DFT results

## Ba2SrC6F5 in #187, anion: C
r2SCAN results
energy change on hydrolysis to give CH4: -2.17 eV per H₂O